Calculated properties

scalar-relativistic r2SCAN predicts that the sulfur–barium neutral-atom pair in isolation (lowest state found, φ defined by V(r) = (Z_1Z_2e²/4πε_0r)φ(r)) (remark: not checked against measurements) has a Coulomb screening factor for atoms 2 Å apart of -0.000271 and a Coulomb screening factor for atoms 2.2 Å apart of -0.000695.